DFT results

- ordered In0.125Al0.875N [Cm], C substitutional on Al (C_Al), atomically ordered alloy, substitution at the 4b Wyckoff site, 4 neighbouring N atoms, average site–N distance 1.89 Å: r2SCAN d_min(C–N), q = +1 1.40 Å, magnitude of the C displacement from its lattice site for defect charge +1 0.56 Å, d_min(C–N), q = 0 1.45 Å, magnitude of the C displacement from its lattice site for defect charge 0 0.66 Å, d_min(C–N), q = -1 1.39 Å, magnitude of the C displacement from its lattice site for defect charge -1 1.18 Å
- ordered Sc0.125Al0.875N [Cm], C substitutional on Sc (C_Sc), alloy with ordered site occupancies: HSE06 d_min(C–N), q = +1 1.56 Å, magnitude of the C displacement from its lattice site for defect charge +1 0.06 Å, d_min(C–N), q = -1 1.57 Å, magnitude of the C displacement from its lattice site for defect charge -1 0.98 Å
- zinc-blende BN, C interstitial defect (C_i): DD-RSH-CAM d_min(C–N), q = +2 1.34 Å, d_min(C–N), q = +1 1.22 Å, d_min(C–N), q = 0 1.25 Å, d_min(C–N), q = -1 1.30 Å, d_min(C–N), q = -2 1.32 Å
- wurtzite GaN [P63mc], C on Ga's site: DD-RSH-CAM d_min(C–N), q = +1 1.56 Å, magnitude of the C displacement from its lattice site for defect charge +1 0.02 Å
- Ta3N5 [Cmcm], C on N's site, on the 4c site with 4 Ta neighbours at a mean 2.14 Å: HSE06 d_min(C–N), q = +5 1.34 Å, magnitude of the C displacement from its lattice site for defect charge +5 2.22 Å, d_min(C–Ta), q = -1 2.05 Å, magnitude of the C displacement from its lattice site for defect charge -1 0.01 Å
- alpha-Si3N4 [P31c], C substitutional on Si (C_Si), Wyckoff position 6c, coordinated by 4 N at an average distance of 1.74 Å: r2SCAN d_min(C–N), q = 0 1.50 Å, magnitude of the C displacement from its lattice site for defect charge 0 0.08 Å, d_min(C–N), q = -1 1.43 Å, magnitude of the C displacement from its lattice site for defect charge -1 0.54 Å, d_min(C–N), q = -2 1.47 Å, magnitude of the C displacement from its lattice site for defect charge -2 1.07 Å
- Al7BN8 [Cm], C substitutional on N (C_N), ordered alloy, substitution at a 2a site surrounded by 1 boron and 3 aluminum atoms, on average 1.83 Å away: DD-RSH-CAM d_min(C–N), q = +3 1.35 Å, magnitude of the C displacement from its lattice site for defect charge +3 1.55 Å, d_min(C–N), q = +2 1.50 Å, magnitude of the C displacement from its lattice site for defect charge +2 0.40 Å, d_min(C–B), q = +1 1.67 Å, magnitude of the C displacement from its lattice site for defect charge +1 0.22 Å
- YAl3N4 [Cm], C substitutional on Y (C_Y), alloy with ordered site occupancies: HSE06 d_min(C–N), q = +1 1.39 Å, magnitude of the C displacement from its lattice site for defect charge +1 0.78 Å, d_min(C–N), q = -1 1.35 Å, magnitude of the C displacement from its lattice site for defect charge -1 1.32 Å